Computed values

[r2SCAN] ZrCoPd2 in P63/mcm: density = 9.98 g/cm³, energy above competing phases = 97 meV/atom, cohesive energy = 5.19 eV/atom, states at Fermi level = 0.58 per eV per atom
[r2SCAN+rVV10] LiSbBr4 in P2/m: density = 4.29 g/cm³, energy above competing phases = 27 meV/atom, cohesive energy = 2.72 eV/atom
[r2SCAN+rVV10] Cu2ZnAs2 in I4/mmm: density = 7.10 g/cm³, energy above competing phases = 277 meV/atom, cohesive energy = 3.06 eV/atom, states at Fermi level = 0.43 per eV per atom
[r2SCAN+rVV10] MnZn2Ga2P4 in Cm: density = 4.33 g/cm³, energy above competing phases = 67 meV/atom, cohesive energy = 3.37 eV/atom
[r2SCAN] MgPtMoO6 in P21/m: density = 6.23 g/cm³, energy above competing phases = 70 meV/atom, cohesive energy = 5.14 eV/atom
[r2SCAN] Li7Ti2S6 in R-3: density = 2.37 g/cm³, energy above competing phases = 81 meV/atom, cohesive energy = 4.02 eV/atom
[r2SCAN] Mg6ReO8 in Fm-3m: density = 5.00 g/cm³, energy above competing phases = 78 meV/atom, cohesive energy = 5.33 eV/atom
[r2SCAN+rVV10] ScAsSe3 in Pnma, no spin: density = 4.70 g/cm³, cohesive energy = 4.09 eV/atom
[r2SCAN] ZnScN in P4/nmm: density = 5.60 g/cm³, energy above competing phases = 28 meV/atom, cohesive energy = 4.85 eV/atom, states at Fermi level = 0.09 per eV per atom
[r2SCAN+rVV10] β-AuSe in C2/m, no spin: density = 9.78 g/cm³, cohesive energy = 3.35 eV/atom, states at Fermi level = 0.041 per eV per atom
[r2SCAN+rVV10] HfGe4 in Pmma, no spin: density = 7.93 g/cm³, cohesive energy = 4.80 eV/atom, states at Fermi level = 0.192 per eV per atom
[r2SCAN] Zr5GaBi in P63/mmc: density = 7.91 g/cm³, energy above competing phases = 257 meV/atom, cohesive energy = 4.99 eV/atom, states at Fermi level = 0.99 per eV per atom
[r2SCAN+rVV10] Rh5As4P in Pnma: density = 9.24 g/cm³, energy above competing phases = 80 meV/atom, cohesive energy = 5.06 eV/atom, states at Fermi level = 0.41 per eV per atom
[r2SCAN+rVV10] Ir3Pt2P2 in C2/m: density = 16.64 g/cm³, energy above competing phases = 10 meV/atom, cohesive energy = 6.42 eV/atom, states at Fermi level = 0.32 per eV per atom
[r2SCAN] BeAl3B6O13(OH)3 in R3m: density = 3.41 g/cm³, energy above competing phases = 40 meV/atom, cohesive energy = 6.12 eV/atom
[r2SCAN] FeAl2Ge in P42/mnm: density = 4.88 g/cm³, energy above competing phases = 108 meV/atom, cohesive energy = 4.01 eV/atom, states at Fermi level = 0.23 per eV per atom
[r2SCAN] Rb3Mg4Ga4NOF24 in Cm: density = 3.48 g/cm³, energy above competing phases = 32 meV/atom, cohesive energy = 4.37 eV/atom
[r2SCAN+U+rVV10] NiCoSnO5 in P-1: density = 5.73 g/cm³, energy above competing phases = 179 meV/atom
[r2SCAN+U] La4Ti2TcO12 in R-3: density = 6.58 g/cm³, energy above competing phases = 4 meV/atom
[r2SCAN] Al4Si3 in Pmma: density = 2.53 g/cm³, energy above competing phases = 133 meV/atom, cohesive energy = 3.92 eV/atom, states at Fermi level = 0.32 per eV per atom
[r2SCAN] ScNb2O6 in P21/c: density = 5.08 g/cm³, energy above competing phases = 45 meV/atom, cohesive energy = 6.88 eV/atom, states at Fermi level = 0.33 per eV per atom
[r2SCAN] La3NiAlS7 in P63: density = 4.43 g/cm³, energy above competing phases = -16 meV/atom, cohesive energy = 5.35 eV/atom
[r2SCAN] Y2ScO3N in R3m: density = 4.58 g/cm³, energy above competing phases = 153 meV/atom, cohesive energy = 6.89 eV/atom
[r2SCAN] Ga2IrO5 in P21/c: density = 8.56 g/cm³, energy above competing phases = 41 meV/atom, cohesive energy = 5.00 eV/atom, states at Fermi level = 0.21 per eV per atom
[r2SCAN+rVV10] RhSbTeO6 in P-1: density = 6.80 g/cm³, energy above competing phases = 31 meV/atom, cohesive energy = 4.39 eV/atom
[r2SCAN] CaC2As2 in Pmmm: density = 3.71 g/cm³, energy above competing phases = 717 meV/atom, cohesive energy = 4.42 eV/atom, states at Fermi level = 0.21 per eV per atom
[r2SCAN+U] Na2CuO2 in C2/m: density = 3.82 g/cm³
[r2SCAN] ZrRu2O6 in P-31m: density = 6.33 g/cm³, energy above competing phases = 125 meV/atom, cohesive energy = 5.84 eV/atom
[r2SCAN+rVV10] AgNiPS4 in I4/mcm: density = 3.94 g/cm³, energy above competing phases = 134 meV/atom, cohesive energy = 3.65 eV/atom
[r2SCAN] Mg3Zn2O5 in R-3m: density = 4.98 g/cm³, energy above competing phases = 41 meV/atom, cohesive energy = 4.62 eV/atom
[r2SCAN] Ni2Si in P-62m: density = 7.51 g/cm³, energy above competing phases = -42 meV/atom, cohesive energy = 5.18 eV/atom, states at Fermi level = 0.30 per eV per atom [measured: Ni2Si (orthorhombic, Pnma): density 7.23 g/cm³]
[r2SCAN+rVV10] GeSbAsSe5 in P212121: density = 5.18 g/cm³, energy above competing phases = 8 meV/atom, cohesive energy = 3.17 eV/atom